First-principles data

With optB86b-vdW on r²SCAN geometries, we obtain for Ru_i migration in hexagonal tantalum nitride (P-62m, #189) (remark: not checked against measurements; may not be converged with the cell's size) a solution energy at the highest saddle (against bulk Ru) of 9.85 eV. With optB86b-vdW on r²SCAN geometries, we obtain for Rh migration by the interstitial mechanism in Ta (P42/mnm) (remark: not checked against measurements) a solution energy at the highest saddle (against bulk Rh) of 2.97 eV.